DFT results

CaFe₂Si₂ (I4/mmm) | HSE12 | calculated band gap 0.00 eV
Cs₂NiBr₅ (I4mm) | r2SCAN meta-GGA | volume 37.9 Å³/atom
HfSnS4 (Pnc2) | DFT (PBEsol) | transverse speed of sound in a polycrystal 2.279 km/s | elastic Debye temperature 273.0 K
Sn₇Si (R3m), +1.5% equibiaxial strain in (112̄0) | r2SCAN meta-GGA | strain normal to the (11-20) plane -0.881 %
NiAs-type niobium(II) sulfide (P6₃/mmc), +1.5% equibiaxial strain in (101̄0) | HISS | density of states within about 0.2 eV of the Fermi level 0.500 states/eV per atom | mean Fermi velocity 7.385 10⁵ m/s | energy relative to the unstrained cell 7.594 meV/atom | mean in-plane stress, positive in tension 5.496 GPa
TiMnGa (I4mm), using the VMnGa cell parameters | HSE06 hybrid DFT (remark: without LO-TO splitting) | highest zone-center phonon 379 cm-1
HfWGa₄ (F4̄3m) | DFT (PBEsol) | density of states within about 0.2 eV of the Fermi level 0.653 states/eV per atom | shear modulus (Hill average) 27.10 GPa | Young's modulus (Hill average) 76.41 GPa | elastic constant C11 176.9 GPa | elastic constant C12 122.8 GPa | elastic constant C44 27.16 GPa
Sr₁₀MgCd (I4/mmm) | DFT (PBEsol) | volume 45.7 Å³/atom
ZrPd3Au2 (Cmmm), -1% biaxial strain in the (001) plane | DFT (PBEsol) | calculated band gap 0.00 eV
alpha-molybdenum monoboride, shear strain of +2.25% between the [110] and [001] directions | r2SCAN meta-GGA | mean distance to the nearest neighbour 2.075 Å | shortest distance from B to its first shell of neighbours 1.851 Å | longest distance from B to its first shell of neighbours 1.886 Å
SnMoGe₂ (Pmc2₁) | AM05 | density of states within about 0.2 eV of the Fermi level 0.303 states/eV per atom
MgGa2SnN4 (I-42m) | DFT (PBEsol) | calculated band gap 1.19 eV